Calculated properties

Q: What does r²SCAN, with a core hole give for Ti8O13 [R-3] (element: Ti)?
A: The mean Ti 2p3/2 binding energy with a core hole is 455.71 eV and the range of the Ti 2p3/2 binding energies over the sites is 0.85 eV.